[rVV10] orthorhombic tantalum niobium tungsten selenide (TaNb₂WSe₈) (space group Pmm2, No. 25), neutral Se_Ta, 48-atom simulation cell, with respect to the elemental phases: formation energy E_f = 3.11 eV
[AM05] monoclinic B4 Co9 P2 Pd1 (space group C2/m, No. 12), dopants on mutually distant sites: DOS near EF (about ±0.4 eV) = 1.004 states/eV per atom, near-EF spin polarization = -13.72 %, total spin moment ms of the cell = 4.307 Bohr magnetons, largest on-site spin moment = 0.399 Bohr magnetons
[DFT (PBEsol)] Sc3AlGe2Se2 (space group I4/mmm): atomic volume = 19.8 Å^3/atom
[DFT (PBEsol)] monoclinic lead tin selenide (Pb₄Sn₃Se₇) (space group C2/m, No. 12), In_Pb (site 2 of 2), 1/12 substitution: calculated electronic gap between occupied and empty levels = 0.000 eV